DFT results

Task: estimate the DFT-HSE06 result for Mo7Si16AsO48 [P1, no. 1].
Answer: density ρ 3.76 g/cm³ and formation energy ΔEcp relative to the most competing phases 112 meV per atom

Task: estimate the r²SCAN+rVV10 result for In2TeSe5 [R3m].
Answer: net spin moment 0.0 μB/atom

Q: What does r²SCAN+rVV10 give for Na2GeO3 (sodium germanate) [Cmc21, no. 36]?
A: The hole self-trapping energy is 0.77 eV and the depth of the hole polaron level is 1.93 eV.

Task: estimate the DFT-r2SCAN result for orthorhombic barium orthosilicate [Pnma, no. 62].
Answer: E_form -3.3 eV per atom
In experiments on it, the formation enthalpy is -549.03 kcal/mol (298 K).

Q: What does DFT-HSE06 give for Al7TiV7BO28 [P1, no. 1]?
A: The cell volume per atom is 11 Å³ per atom.

Task: estimate the DFT-r2SCAN result for the hydrogen interstitial in W9C4 [R32, no. 155].
Answer: binding energy Eb of one inserted H atom -0.24 eV, volume change on inserting one H atom 1.7 Å³ and net cell magnetic moment change ΔM for one added H atom 0.00 μB

Q: What does DFT-r2SCAN give for HfTi7N8 [Fm-3m]?
A: The cell volume per atom is 10 Å³ per atom.

Task: estimate the DFT-HSE06 result for Cu2BeSiSe2S2 [Pc, no. 7].
Answer: computed minimum direct band gap 3.16 eV, computed Eg (with SOC) 3.00 eV, density ρ 4.38 g/cm³ and formation energy ΔEcp relative to the most competing phases 10 meV per atom

Task: estimate the HSE06, as a correction to r²SCAN+rVV10 result for the (010) surface of Cs7AsTe2 [Cm, no. 8] (remark: the crystal distorts in a learned potential).
Answer: HSE06 E_vac − E_VBM at the most stable surface 2.00 eV and depth of the HSE06 conduction band minimum below the vacuum level 1.03 eV

Q: What does DFT-r2SCAN give for the (210) surface of LiIr3Ge2 [Pnma, no. 62]?
A: The specific surface energy is 1.5 J/m2.

Task: estimate the r²SCANh result for Pb16PdZr4Ti11O48 [Fmm2, no. 42].
Answer: E_form -2.5 eV per atom

Task: estimate the r²SCAN+rVV10 result for K3BiTe3 [P213].
Answer: E_form -0.9 eV per atom

Task: estimate the DFT-r2SCAN result for CaCuN [P42/mmc, no. 131].
Answer: cell volume per atom 15 Å³ per atom

Q: What does the study of a defect (r²SCAN+rVV10, against HSE06's band edges) give for interstitial H in NbTeSeI2 [P-1]?
A: The E_form (mid-gap Fermi level, growth conditions favoring the defect) is 1.71 eV and the formation energy of H_i⁺ at the VBM is 1.33 eV.

Task: estimate the DFT-r2SCAN result for the (111) surface of BaSrIrTaO6 [F-43m, no. 216] (remark: may be polar).
Answer: specific surface energy 1.5 J/m2

Q: What does DFT-HSE06 give for YUO4 [Fddd]?
A: The computed minimum direct band gap is 3.02 eV.